r2SCAN on HSE06 geometries predicts that a Fe-for-Hf substitution (Fe_Hf) in m-hafnium dioxide (charge -2, spin 2, about C1 symmetry, nucleus: O with 3 Hf at 2.11 to 2.19 Å and 1 Fe at 2.23 Å, 2.23 Å from the atom with the most spin, mean of 2 alike) has a quadrupolar coupling constant χ of oxygen-17 of -0.68 MHz and a local spin population from Voronoi analysis of 0.031 electrons.

r2SCAN on HSE06 geometries predicts that an Au-for-Si substitution (Au_Si) in α-quartz silicon(IV) oxide (charge -2, spin 1/2, about C1 symmetry, nucleus: O with 1 Si at 1.57 Å and 1 Au at 1.97 Å, 1.97 Å from the atom with the most spin, the higher in isotropic coupling's size of 2 such) has a quadrupolar coupling constant χ of oxygen-17 of -4.77 MHz and a local spin population from Voronoi analysis of 0.058 electrons.

r2SCAN on HSE06 geometries gives C on Al's site next to a vacancy of Al in α-Al2O3 (R-3c) (charge +1, spin 3/2, about C1 symmetry, nucleus: O with 4 Al at 1.87 to 2.01 Å, 6.79 Å from the atom with the most spin) (remark: a state with opposed spins is lower; the ground state is unsure) a quadrupolar coupling constant χ of oxygen-17 of 3.09 MHz and a local spin population from Voronoi analysis of 0.137 electrons.